DFT results

Crystal & Symmetry & Method & E_f [eV/atom] \\
\hline
Ti₂Cr₂C₃ (titanium chromium carbide) & R3̄m & DFT (PBEsol) & -0.53 \\
Mg-Zr compound Mg₃Zr₅ & Pmm2 & r2SCAN meta-GGA & 0.04 \\
Li-Sn compound Li₁₃Sn₅ & P3̄m1 & r2SCAN+rVV10 & -0.44 \\
Hf₂InB (hafnium indium boride) & P6₃/mmc & r2SCAN meta-GGA & -0.51 \\